Simulation summary

| compound | case | functional | areal ballistic conductance for transport normal to the (0001) plane [×10¹⁵ S/m²] | areal ballistic conductance for transport normal to the (10-10) plane [×10¹⁵ S/m²] | areal ballistic conductance for transport normal to the (11-20) plane [×10¹⁵ S/m²] | areal ballistic conductance for transport normal to the (10-11) plane [×10¹⁵ S/m²] |
|---|---|---|---|---|---|---|
| hcp Ca | crystal structure from r2SCAN | DFT (PBEsol) | 0.425 | 0.319 | 0.328 | 0.367 |